compound & functional & dimerisation energy (per dimer, negative if bound) [eV] \\
\hline
gaseous In(OCH3)3 & r2SCAN+rVV10 & -2.41 \\